First-principles data

solid solution of 20 mol% GaAs in GaP, Zn-doped at a level of 10^19.3 cm⁻³, after growth at 1000 °C with anion share 0.48 | HSE (33% exact exchange) defect energies in mass action (remark: in holes, at the solubility limit) | log10 of the doping limit per cm³ 19.61